DFT results

## BeGaVO₄ (space group Cmcm)
r2SCAN+U results
average electron effective mass: 9.50 m_0

## Na₆TlF₁₂ (space group R-3)
DFT (r2SCAN) results
average electron effective mass: 3.60 m_0

## RbLiZn3O4 (space group Cm)
DFT (r2SCAN) results
average electron effective mass: 0.32 m_0

## La₂CuScS₅ (space group Cmc2₁)
DFT (r2SCAN) results
average electron effective mass: 1.40 m_0

## K₃Ag₃Bi₂ (space group R-3m)
r2SCAN+rVV10 results
average electron effective mass: 0.26 m_0

## ordered GaSb₀.₇₅As₀.₂₅ (space group P-43m)
r2SCAN+rVV10 results
average electron effective mass: 0.14 m_0

## FrKAt2 (space group R-3m)
r2SCAN+rVV10 results
average electron effective mass: 0.28 m_0

## Na₄Ce₃YS₈ (space group R-3m)
DFT (r2SCAN) results
average electron effective mass: 1.50 m_0

## CsAgB₂Cl₈ (space group P-3)
r2SCAN+rVV10 results
average electron effective mass: 1.10 m_0

## K₅Mo₄O₁₄F (space group C2/c)
DFT (r2SCAN) results
average electron effective mass: 12.00 m_0

## K₂AsTe₂ (space group Pnma)
r2SCAN+rVV10 results
average electron effective mass: 0.51 m_0

## CsPuMo₂O₈ (space group P-3m1)
DFT (r2SCAN) results
average electron effective mass: 5.70 m_0

## PuBr₃Cl (space group Imma)
r2SCAN+rVV10 results
average electron effective mass: 6.90 m_0

## C2H8N8O6Sr (space group C2/c)
r2SCAN+rVV10 results
average electron effective mass: 23.00 m_0

## Ag₃Br₂F (space group Cmc2₁)
DFT (r2SCAN) results
average electron effective mass: 0.27 m_0

## K₂YbMgP₂ (space group P-4m2)
r2SCAN+rVV10 results
average electron effective mass: 0.49 m_0